Calculations on interstitial O in amorphous Ga-Zn-O with an Ga/Zn atomic ratio of 5/1 (charge 0, as a peroxide ion, with O bonded to Ga at 2.06 Å, Ga at 2.07 Å, and O bonded to Ga at 1.93 Å, Ga at 2.06 Å) with r²SCAN (remark: a learned potential made the glass) yield a O-O bond length of 1.480 Å, a highest harmonic wavenumber of the defect's atoms, with the host held of 874 cm-1 and a mean Bader charge of that O of -0.71 e. Calculations on oxygen interstitial (O_i) in a-In-Ga-Zn-O with In:Ga:Zn = 2:1:1 (charge 0, as a peroxide ion, with O bonded to In at 2.25 Å, In at 2.27 Å, In at 2.28 Å, and O bonded to In at 2.15 Å, In at 2.59 Å) with r²SCAN (remark: a learned potential made the glass) yield a O-O bond length of 1.541 Å, a highest harmonic wavenumber of the defect's atoms, with the host held of 783 cm-1 and a mean Bader charge of that O of -0.73 e.